First-principles data

r2SCAN run on In at the (10-12)[1-210] symmetric tilt grain boundary in hcp Ru, substituting for Ru 1.3 Å from the boundary plane, one solute atom per 0.69 nm² (remark: this method missed its lab check) finished: dopant or impurity segregation energy, bulk Ru substitutional site as zero (negative if trapped) = -0.34 eV